First-principles data

crystal & space group & theory & calculated direct band gap [eV] & calculated Eg^SOC [eV] \\
\hline
trigonal Na2GeTeO6 & P-31c & HSE06 & 5.12 & 5.02 \\